Simulation summary

## Cs3Pb2PaS6 (C2/m)
r2SCAN+rVV10 results
Cs 5p orbital occupancy per atom: 6.0
normalized first moment of the occupied Cs 5p projected density of states about the VBM: -8.26 eV
Pb 6s orbital occupancy per atom: 1.9
normalized first moment of the occupied Pb 6s projected density of states about the VBM: -6.35 eV
Pb 6p orbital occupancy per atom: 1.5
Pa 6d orbital occupancy per atom: 2.7

## Ba5SnGe2 (I4/mcm)
r2SCAN results
Ba 5p orbital occupancy per atom: 6.0
normalized first moment of the occupied Ba 5p projected density of states about EF: -14.28 eV
Sn 5s orbital occupancy per atom: 1.7
normalized first moment of the occupied Sn 5s projected density of states about EF: -6.49 eV
Sn 5p orbital occupancy per atom: 4.3
normalized first moment of the occupied Sn 5p projected density of states about EF: -1.09 eV

## Ag2HgGeTe2Se2 (C2)
r2SCAN+rVV10 results
Ag 4d orbital occupancy per atom: 9.9
normalized first moment of the occupied Ag 4d projected density of states about the VBM: -3.82 eV
Hg 5d orbital occupancy per atom: 10
normalized first moment of the occupied Hg 5d projected density of states about the VBM: -7.06 eV
Ge 4s orbital occupancy per atom: 1.4
normalized first moment of the occupied Ge 4s projected density of states about the VBM: -9.74 eV

## MoCr2C (Cmcm)
r2SCAN results
Mo 4d orbital occupancy per atom: 5.1
normalized first moment of the occupied Mo 4d projected density of states about EF: -3.31 eV
Cr 3d orbital occupancy per atom: 5.1
normalized first moment of the occupied Cr 3d projected density of states about EF: -2.65 eV
C 2p orbital occupancy per atom: 3.3
normalized first moment of the occupied C 2p projected density of states about EF: -5.49 eV